First-principles data

* 3C-SiC (F-43m), interstitial Mo (Mo_{i}) diffusion, path: the lowest for long-range travel, charge +1: GGA-PBEsol (remark: not checked against measurements) ΔP_min, lowest principal value of the transition-state elastic dipole tensor less the orientational average of the ground-state one (P > 0 for expansion) -3.2 eV, second-largest eigenvalue of the migration dipole tensor P_sad − ⟨Pgs⟩, ground state averaged over its orientations, positive sign for dilation -1.6 eV, highest principal value of the activation elastic dipole tensor (saddle point minus orientation-averaged ground state, positive for expansion) 4.7 eV
* amorphous In-Ga-Zn oxide (In:Ga:Zn = 2:1:3), O atom (bonded to 1 In, 1 Ga and 2 Zn; 2.87 Å from the defect) at an O vacancy holding two H (charge 0; as two H on metals; the missing O was bonded to 3 In and 1 Zn; nearest metals In at 2.0 Å, Zn at 2.3 Å, In at 2.5 Å, In at 2.5 Å and Zn at 2.6 Å): HSE06 on r2SCAN geometries (remark: such values missed their lab check; a learned potential made the glass) ¹⁷O quadrupolar coupling constant C_Q -2.06 MHz
* gaseous ZnCl(NiPr2), name: chloro(diisopropylamido)zinc: binary-encounter-Bethe (BEB) theory on G0W0 levels//ωB97X-D3(BJ) (remark: not checked against measurements) electron energy E_max at peak ionization cross section 76 eV
* cubic Sc2O3 (Ia-3), N on O's site next to a vacancy of Sc, charge +1, C1 symmetry, local vibrational mode: the highest of 2: r²SCAN (remark: its lab check passed, but had no case like this) harmonic ¹⁴N → ¹⁵N isotope shift for the defect N atom -19.5 cm^-1
* amorphous oxide of In and Zn in the atomic ratio 1:2, Zn atom (bonded to 4 O at 1.96 to 2.02 Å), sample 6, generated by quenching, no defect introduced: LAK on r2SCAN geometries (remark: such values missed their lab check; a learned potential made the glass) nuclear quadrupole coupling constant C_Q of ⁶⁷Zn 28.1 MHz
* a free-standing (100) film of 6 cation layers cut from polar orthorhombic (Pca21) HfO2, polar axis c, 1×2 cell, bare, doped with 2 Gd for Hf and 1 O vacancy per 51 Å² cell, dopants in the middle layers: r2SCAN+rVV10 (remark: not checked against measurements; the doped film is only metastable) average bond-vector distortion on doping, cation layer 1 from the surface, two-face average 0.17 angstrom, average bond-vector distortion on doping, cation layer 2 from the surface, two-face average 0.21 angstrom, average bond-vector distortion on doping, cation layer 3 from the surface, two-face average 0.23 angstrom
* Rh (Fm-3m), randomly distributed In_Rh substitutional defects, 12.0 defects per 100 lattice sites: GGA-PBEsol D_calc 12.2 g/cc, volumetric strain with respect to the ideal crystal with an equal number of sites (error bar of at least 0.5 percentage points) 5.2 %
* hafnon (HfSiO4), P–Al complex (P_{Si}–Al_{Si}), charge -1, spin 1/2, about C1 symmetry, nucleus: O with 1 P at 1.60 Å and 2 Hf at 2.20 to 2.33 Å, 1.6 Å from the atom with the most spin: DD-PBE0 on HSE06 geometries (remark: this charge is never the stable one) ¹⁷O isotropic hyperfine coupling constant -22.2 MHz, axial component of the ¹⁷O hyperfine tensor, (A∥ − A_iso)/2 -4.64 MHz, eQV_zz/h at the ¹⁷O nucleus -6.00 MHz, ∫(ρ↑ − ρ↓) dV over the atom's Voronoi cell 0.029 electrons